Compound	Symmetry	Case	Method	Remark	Result
α-cristobalite SiO2(101) with 4.9 single silanols per nm²	-	band of the O-H stretch of hydrogen-bonded OH bonded to Mo (one mode per cell) at the reacting site after the step O-MoCl3(OH)* + H2O → O-MoCl2(OH)2* + HCl (earlier: MoCl5 binds at O-H and loses Cl as HCl, then H2O replaces the grafted group's Cl with OH, releasing HCl), 1.6 nm² cell	r2SCAN+rVV10	such values missed their lab check in r2SCAN+rVV10; the product may have lower forms	ω_harm 3157 1/cm; ν̃_harm with H replaced by ²H 2301 1/cm
otherwise Cl-covered Ge(001)-2×1	-	band of the symmetric Si-H stretch of SiH3 bonded to Ge (one mode per cell) at the reacting site after the step SiH4(g) → SiH3* + H* (at the two atoms of one dimer (bare Ge and bare Ge)), 2.6 nm² cell	r2SCAN+rVV10	the product may have lower forms	ω_harm 2224 1/cm; Morse-corrected vibrational frequency 2147 1/cm; ν̃_harm with H replaced by ²H 1581 1/cm
hydroxylated h-La₂O₃(0001) slab carrying 10.0 OH groups per nm²	-	band of the Hf-O stretch of OH bonded to Hf and La (one mode per cell) at the reacting site after the step O-H* + O-HfCl3* → (O)2HfCl2* + HCl (earlier: HfCl4 binds at O-H and loses Cl as HCl), cell area 1.2 nm²	rev-vdW-DF2	such values missed their lab check in r2SCAN+rVV10; one of several forms of this termination; the product may have lower forms	ω_harm 432 1/cm
hydroxylated monoclinic ZrO₂(001) slab carrying 7.5 bridging OH groups per square nanometer	-	band of the rock of CH3 bonded to Si (mixed with the antisymmetric Si-C stretch of CH3 bonded to Si; the 2nd highest in wavenumber of 3 such; 2 modes per cell) at the reacting site after the step O-H* + SiMe3(NMe2) → O-SiMe3* + HNMe2, cell area 1.1 nm²	PBEsol	such values missed their lab check in r2SCAN+rVV10; the product may have lower forms	ω_harm (intensity-weighted mean) 737 1/cm
InGaZnO₄ (amorphous, surface OH: 6.9 nm⁻²)	-	band of the symmetric C-H stretch of CH3 bonded to Si (3 modes per cell) at the reacting site after the step O-H* + SiMe3(NMe2) → O-SiMe3* + HNMe2, cell area 1.2 nm²	rev-vdW-DF2	such values missed their lab check in r2SCAN+rVV10; one small patch, and a learned potential made the glass; the product may have lower forms	ω_harm (intensity-weighted mean) 2914 1/cm
β-Si₃N₄(0001) with NH₂ and NH coverages of 6.0 and 6.0 nm⁻²	-	band of the antisymmetric Hf-N stretch of NH2 bonded to Hf (mixed with the rock of NH2 bonded to Hf; the lower in wavenumber of 2 such; one mode per cell) at the reacting site after the step N-H* + N-Hf(NH2)3* → (N)2Hf(NH2)2* + NH3 (earlier: HfCl4 binds at N-H and loses Cl as HCl, then NH3 replaces the grafted group's Cl with NH2, releasing HCl (three times)), cell area 1.5 nm²	rev-vdW-DF2	such values missed their lab check in r2SCAN+rVV10; the product may have lower forms	ω_harm 490 1/cm
HfO2	Pca21	Al on Hf's site next to N on O's site, charge +3, at a 3-fold site of O, C1 symmetry, local vibrational mode: the 2nd highest of 2, an asymmetric O-N-O stretch	PBEsol at r2SCAN's lattice	its lab check passed, but had no case like this	harmonic vibrational wavenumber 949 1/cm
surface-hydroxylated α-Al₂O₃(0001) with bridge-bonded OH at an areal density of 15.3 nm⁻²	-	band of the bend of CH bonded to two C and Ru (mixed with the C-C stretch of CH bonded to two C and Ru; wag of CH2 bonded to two C; the highest in wavenumber of 7 such; 2 modes per cell) at the reacting site after the step Ru(chd)(CO)3 → Ru(chd)(CO)2* + CO (chd = 1,3-cyclohexadiene), cell area 1.4 nm²	rev-vdW-DF2	such values missed their lab check in r2SCAN+rVV10; the product may have lower forms	ω_harm (intensity-weighted mean) 1390 1/cm
wurtzite GaN	P6₃mc, #186	Mn_Ga-Nᵢ pair, charge -1, Cs symmetry, local vibrational mode: the 3rd highest of 3, in a phonon gap	PBEsol at r2SCAN's lattice	its lab check passed, but had no case like this	harmonic vibrational wavenumber 411 1/cm
zinc-blende GaAs	F-43m	Si on As's site next to Te on As's site, charge 0, Cs symmetry, local vibrational mode: the 2nd highest of 3	HSE06 at r2SCAN's lattice	-	harmonic wavenumber for a supercell of 64 lattice sites with single-k-point sampling 407 1/cm
monoclinic Ga₂O₃	-	Zr_Ga-Hᵢ pair, charge 0, at a 6-fold site of Ga, Cs symmetry, local vibrational mode: the 3rd highest of 3	HSE06 at r2SCAN's lattice	-	harmonic wavenumber for a supercell of 80 lattice sites with single-k-point sampling 1169 1/cm
bare (0001)-oriented Ru	-	band of the scissor of CH2 bonded to C and three Ru (one mode per cell) at the reacting site before the step ZnEt* → Zn* + Et* (earlier: ZnEt2 dissociates at its bond to Et), cell area 1.0 nm²	rev-vdW-DF2	such values missed their lab check in r2SCAN+rVV10	ω_harm 1147 1/cm
4H-SiC	P6₃mc, #186	Cᵢ-Oᵢ pair, 4H polytype, charge -2, C1 symmetry, local vibrational mode: the 3rd highest of 4 found about its light atoms, mainly a stretch of C-O	RPBE at r2SCAN's lattice	may lie within the host's longitudinal optical band	harmonic vibrational wavenumber 994 1/cm
Si(110) covered with hydrogen except at the reacting site	-	band of the symmetric B-H stretch of BH2 bonded to two Ge (one mode per cell) at the reacting site after the step B2H6(g) → BH3* + BH3(g) (at two bonded surface atoms (bare Ge and bare Ge)), cell area 1.3 nm²	PBEsol	the product may have lower forms	ω_harm 2477 1/cm